CaLu₂O₄ (space group Pnma) was studied in r²SCAN with spin-orbit coupling, ΔSCF, where its Stokes shift energy of trivalent antimony equals 1.47 eV.